Simulation summary

When V substituting for Nb in Nb4BSi (P4/mcc) (1 in 16) is calculated with hybrid DFT (HSE06) (remark: doubtful: the cells may differ in a second way, such as a distortion that only some of them made, so their differences needn't come from the stated change), the substitution energy is 0.37 eV.